DFT results

PBEsol gives TaTiGe₂ (#25) (remark: without LO-TO splitting) a highest Γ-point phonon frequency of 320 1/cm.
MACE-MPA-0 (machine-learned potential) gives PdCoMn (#107) (remark: doubtful: it relaxed to a cell whose proportions differ from the given one's by over 8%; without LO-TO splitting) a highest Γ-point phonon frequency of 205 1/cm.